Simulation summary

In3GaSe2S2 (space group P3m1), Pb substituting for Ga, under -3% of biaxial strain in the (0001) plane, 1 in 4 by PBE+D3(BJ) (remark: doubtful) => substitutional energy 1.52 eV
zirconium nitride (space group P63/mmc, hexagonal), Zr-site Bi, 1 of 18 replaced by GGA-PBEsol => substitutional energy 6.71 eV
Li3Zr2Ir3B (space group R3m), S substituting for B, 1 in 4 by GGA-PBEsol => substitutional energy -0.23 eV
ordered GaTe0.25Se0.5S0.25 (space group P3m1, trigonal), S-site N, 1 of 4 replaced by PBE+D3 (remark: doubtful: it includes the strain energy of another functional's geometry) => substitutional energy 2.59 eV
RuO2 (space group P42/mnm), N substituting for O, 1 in 16 by GGA-PBEsol => substitutional energy 2.26 eV
TaNbO5 (space group Pmm2), Ti substituting for Nb (site 1 of 2), 1 in 4 by GGA-PBE => substitutional energy 1.28 eV
LiF (space group Fm-3m), Cl substituting for F, 1 in 27 by r²SCAN => substitutional energy 3.72 eV
ordered YSc0.5Al0.5N2 (space group R-3m, rhombohedral), N-site O (next to 3 Al and 3 Y), 1 of 16 replaced by GGA-PBE (remark: doubtful: it includes the strain energy of another functional's geometry) => substitutional energy -2.76 eV
PbSn (space group R-3m, rhombohedral), Pb-site In, 1 of 16 replaced by GGA-PBEsol => substitutional energy -0.13 eV
Mo3ReS8 (space group Pmm2, orthorhombic), Mo-site Cr (site 3 of 3), 1 of 6 replaced by MACE-MPA-0 (machine-learned potential) (remark: doubtful: it includes the strain energy of another functional's geometry) => substitutional energy 1.47 eV
HfTiZr2O8 (space group I-42m), Nb substituting for Hf, 1 in 5 by LDA (remark: doubtful: it includes the strain energy of another functional's geometry) => substitutional energy 3.93 eV
Sc2GaN3 (space group Cmc21, orthorhombic), Sc-site Cd, 1 of 12 replaced by PET-MAD-S 1.6 (machine-learned potential) => substitutional energy 5.35 eV
Ge2SbGaTe5 (space group P3m1, trigonal), Sb-site Si, 1 of 4 replaced by SevenNet-0 (machine-learned potential) (remark: doubtful: it includes the strain energy of another functional's geometry) => substitutional energy 0.67 eV
Zn3PbSn2P6 (space group P-4m2), Se substituting for P (site 2 of 3), 1 in 12 by GGA-PBE => substitutional energy -0.12 eV
niobium, substitutional vanadium dopant, 1 of 32 replaced by PET-MAD-S 1.6 (machine-learned potential) => substitutional energy 0.15 eV
HfZrTi2Se8 (space group P2/m), P substituting for Se (site 3 of 4), 1 in 16 by PET-OMat-S (machine-learned potential) (remark: doubtful: it includes the strain energy of another functional's geometry) => substitutional energy 1.80 eV
CdInAlO4 (space group Imma, orthorhombic), Cd-site Ga, 1 of 4 replaced by GGA-PBE => substitutional energy -0.21 eV
ordered CuIn0.5Ga0.5O2 (space group P-3m1, trigonal), Ga-site Zn, 1 of 4 replaced by GGA-PBE => substitutional energy 1.38 eV
ScGe2SbTe5 (space group P3m1), B substituting for Ge (site 2 of 2), 1 in 8 by rev-vdW-DF2 => substitutional energy 2.70 eV
Si3CSn2 (space group P3m1, trigonal), Si-site Co (next to 1 Si and 3 Sn), 1 of 12 replaced by LDA (remark: doubtful: it includes the strain energy of another functional's geometry) => substitutional energy 0.96 eV
cubic perovskite STO, Sr-site Ba, 1 of 8 replaced by GGA-PBEsol (remark: doubtful: the cell's symmetry or starting geometry may have kept it from a lower structure) => substitutional energy 0.31 eV
TaSiC2 (space group P3m1, trigonal), C-site N (next to 3 Si and 1 Ta), 1 of 18 replaced by MACE-MPA-0 (machine-learned potential) => substitutional energy -1.07 eV
SrPd2Ge2 (space group I4/mmm, tetragonal), Sr-site La, 1 of 5 replaced by GGA-PBE => substitutional energy -0.59 eV
Ba3CdF8 (space group Pm, monoclinic), Ba-site K (site 1 of 3), 1 of 6 replaced by GGA-PBEsol => substitutional energy 6.09 eV
α-MoB2 (space group P6/mmm), O substituting for B, 1 in 16 by LDA (remark: doubtful: it includes the strain energy of another functional's geometry) => substitutional energy 1.03 eV
ordered Zr0.5Ti0.5PdSi2 (space group Pm, monoclinic), Si-site As (site 1 of 4), 1 of 16 replaced by GGA-PBEsol => substitutional energy -0.03 eV
dihafnium sulfide (space group Cmcm, orthorhombic), S-site Cl, biaxial ε_∥ = -0.75% on (11-20), doping level 1/8 by GGA-PBE => substitutional energy 1.82 eV
niobium monocarbide (space group F-43m, cubic), Nb-site Sb, 1 of 16 replaced by LDA (remark: doubtful: it includes the strain energy of another functional's geometry) => substitutional energy 3.28 eV
TaSnSe4 (space group P-3m1, trigonal), Ta-site Sb, 1 of 4 replaced by PBE+D3(BJ) => substitutional energy 1.29 eV
CdHg2Se3 (space group P3m1), Bi substituting for Hg (site 1 of 2), 1 in 8 by MACE-MPA-0 (machine-learned potential) => substitutional energy 0.46 eV
alpha-platinum dioxide (space group P-3m1, trigonal), O-site Cl, 1 of 18 replaced by PBE+D3(BJ) => substitutional energy 1.81 eV
Zr2CN (space group R-3m), Se substituting for N, 1 in 7 by GGA-PBEsol => substitutional energy 3.39 eV